First-principles data

- amorphous SiBCN with 8% H (modelled as Si28B24N54C8H10), one He atom, at one cell's bottleneck, in a ring of 5 Si, 2 B and 7 N atoms, centred 1.64 Å from the nearest atom of the undisturbed glass, closest contact He to H 1.75 Å: rev-vdW-DF2 on r²SCAN+rVV10 geometries (remark: not checked against measurements; the glass is a bond-switching model) barrier to permeation (highest point of the easiest path through the glass, relative to the free gas) 0.31 eV, barrier to diffusion (highest point of the easiest path through the glass, relative to the lowest site) 0.37 eV
- reaction CH2SiH3(g) + e⁻ → SiH2CH2(g) + H⁻(g), parent molecule: silylmethyl radical: B2GP-PLYP-D3(BJ)//ωB97X-D3(BJ) (remark: not checked against measurements) thermochemical threshold energy at 0 K 1.85 eV
- transition state of the gas-phase protolysis RuCp2 + HCl → RuCpCl + CpH, singlet path: ωB97X-D3(BJ) Ru-C distance (breaking bond) 2.19 Å, Ru-C Mayer bond order (breaking bond) 2.13, H-Cl distance (breaking bond) 2.02 Å, H-Cl Mayer bond order (breaking bond) 0.20, Ru-Cl distance (forming bond) 3.23 Å, Ru-Cl Mayer bond order (forming bond) 0.23
- parallel bilayer of boron phosphide on MoS2 in AbA Ca stacking, sites lettered from the bottom, anions in capitals, strained to a common lattice: HSE06-D3(BJ) on r²SCAN+rVV10 geometries (remark: not checked against measurements) electrostatic potential step (vacuum above minus below) 144.3 mV
- silicon (100) surface, 2×1 dimer reconstruction, with one hydrogen atom on each dimer atom, reaction Si-H* + SiH2I2 → Si-SiH2I* + HI, 1.18 nm² cell: HSE06-D3(BJ)//r²SCAN+rVV10 (remark: not checked against measurements; other bonds change too) reaction energy (from the separated reactants to the adsorbed products) -0.12 eV, reaction energy (from the separated reactants to the separated products) 0.19 eV, desorption energy of the gaseous product 0.31 eV
- gas-phase dissociative ionization e⁻ + InHEt → InH⁺ + C2H5 + 2 e⁻: ωB97M-V//ωB97X-D3(BJ) (remark: not checked against measurements) thermochemical threshold energy at 0 K 8.94 eV
- NHNH adsorbed on W(110): detailed balance with unit sticking on RPBE//rev-vdW-DF2 (remark: the same calculation in rev-vdW-DF2 missed its lab check on binding energies) log10 of the desorption rate constant in s⁻¹ (200 °C) -13.2, log10 of the desorption rate constant in s⁻¹ (300 °C) -7.9, log10 of the desorption rate constant in s⁻¹ (400 °C) -4.2
- (101) surface of α-cristobalite SiO2 with 4.9 Q³ silanols per nm², reaction O-H* + NbCl5 → O-NbCl4* + HCl (first ligand exchange), 1.63 nm² cell: r²SCAN+rVV10 change in the cell's outward dipole (after the step, with any gaseous product gone, from the surface before the step) 0.00 e Å
- bare α-Al2O3(0001), Si atom (bonded to 3 Cl and Si; one of 2 alike) of intact adsorbed Si2Cl6, coverage 0.73 per nm²: PBEsol ΔSCF on r²SCAN+rVV10 geometries (remark: not checked against measurements; at best metastable, as a reacted form is lower) core-level Si 2p3/2 binding-energy shift (relative to Si bonded to 3 Cl and Si in gaseous Si2Cl6) -0.09 eV
- gas-phase reaction HN(CH3)2 → CH3NHCH2 + H: r²SCAN+rVV10//PBE0-D3(BJ) (remark: not checked against measurements) reaction enthalpy at 298 K 364.4 kJ/mol
- the gas-phase dissociative ionization e⁻ + Y(OMe)2 → Y(OMe)⁺ + OCH3 + 2 e⁻: CCSD(T)//ωB97X-D3(BJ) (remark: not checked against measurements) thermochemical threshold energy at 0 K 10.44 eV
- a single Ru adatom on Cu(111) with Sn in a quarter of its top layer: transition-state theory on PBEsol with r²SCAN+rVV10's prefactor (remark: not checked against measurements; functionals disagree on its spin; the added element's arrangement is assumed) rate per path of hopping in the easiest direction (25 °C) 1100 s⁻¹, rate per path of hopping in the easiest direction (100 °C) 82000 s⁻¹, rate per path of hopping in the easiest direction (250 °C) 1.1e+07 s⁻¹, rate per path of hopping in the easiest direction (400 °C) 1.7e+08 s⁻¹